Task: estimate the PET-MAD-S 1.6 (machine-learned potential) result for Cd₃SeTe₂ (P3m1, #156) (pressure: 3 GPa).
Answer: volume 31.0 Å³/atom